First-principles data

hybrid DFT (HSE06) predicts that an As-on-Si substitution in β-trisilicon tetranitride (overall spin moment 1 μB when the defect charge is -2, 0 μB when it is -3) (remark: it has rearranged away from the named sites; one charge is never the lowest (negative U); such values missed their lab check) has an emission FWHM at 0 K for hole capture in charge state -3 of 0.57 eV.
ωB97M-V//ωB97X-D3(BJ) gives the gas-phase dissociative electron attachment e⁻ + AcOtBu → CH3C(O)OC(CH3)2⁻ + CH3 (parent molecule: tert-butyl acetate) (remark: not checked against measurements) a reaction threshold energy from thermochemistry at 0 K of 3.20 eV.